First-principles data

| Compound | System | Theory | Remark | Result |
|---|---|---|---|---|
| an isolated pair of neutral Fe and Nb atoms | lowest electronic state found, relative to the separate atoms | scalar-relativistic ωB97M-V | not checked against measurements | interatomic potential energy U(r) at r = 0.6 Å 963.9 eV; interatomic potential energy U(r) at r = 0.7 Å 526.1 eV; interatomic potential energy U(r) at r = 0.8 Å 288.6 eV; interatomic potential energy U(r) at r = 0.9 Å 163.2 eV; interatomic potential energy U(r) at r = 1 Å 94.07 eV; interatomic potential energy U(r) at r = 1.1 Å 54.22 eV |
| an isolated pair of neutral Tc and Pt atoms | lowest electronic state found, relative to the separate atoms | scalar-relativistic MP2 | not checked against measurements; lacks spin-orbit coupling, which matters here | interatomic potential energy U(r) at r = 1.2 Å 91.64 eV; interatomic potential energy U(r) at r = 1.3 Å 54.88 eV; interatomic potential energy U(r) at r = 1.4 Å 32.06 eV; interatomic potential energy U(r) at r = 1.5 Å 17.90 eV; interatomic potential energy U(r) at r = 1.8 Å 0.932 eV |
| isolated neutral Kr–Tl atom pair | lowest electronic state found, relative to the separate atoms | scalar-relativistic LDA | not checked against measurements | interatomic potential energy U(r) at r = 0.35 Å 9933.0 eV; interatomic potential energy U(r) at r = 0.4 Å 6860.4 eV; interatomic potential energy U(r) at r = 0.45 Å 4832.7 eV; interatomic potential energy U(r) at r = 0.5 Å 3440.4 eV; interatomic potential energy U(r) at r = 0.6 Å 1859.3 eV; interatomic potential energy U(r) at r = 0.7 Å 1087.7 eV |
| isolated neutral Ca–Sr atom pair | lowest electronic state found, relative to the separate atoms | scalar-relativistic LDA | not checked against measurements | interatomic potential energy U(r) at r = 0.25 Å 8198.6 eV; interatomic potential energy U(r) at r = 0.3 Å 5379.1 eV; interatomic potential energy U(r) at r = 0.35 Å 3746.0 eV; interatomic potential energy U(r) at r = 0.4 Å 2624.4 eV; interatomic potential energy U(r) at r = 0.45 Å 1856.3 eV; interatomic potential energy U(r) at r = 0.5 Å 1355.5 eV |